First-principles data

When InNb₃O₉ [Cc, No. 9] is calculated with DFT-r2SCAN, the ε_elec from r2SCAN is 5.17.

When ZnGeO₃ ilmenite is calculated with DFT-r2SCAN, the ε_elec from r2SCAN is 4.00.